We ran GGA-PBEsol on the (001) surface of Ba₅As₂ (barium arsenide) (C2/c, monoclinic) (film thickness 12.9 Å) and found that its E_surf is 0.5 J/m2.

When the (001) surface of FePdSb₄ (iron palladium antimonide) (P2₁/c, monoclinic) (film thickness 6.4 Å) is calculated with HSE06 (remark: doubtful: it includes the strain energy of another functional's geometry), the E_surf is 0.2 J/m2.

We ran MEAM (force field) on the (010) surface of Pt₅Ni intermetallic (Cmmm, orthorhombic) (film thickness 11.6 Å) and found that its E_surf is 2.1 J/m2.

When the (001) surface of Pd5S2 (C2/c) (10.7 Å film) is calculated with HSEsol (remark: doubtful: it includes the strain energy of another functional's geometry), the E_surf is 0.9 J/m2.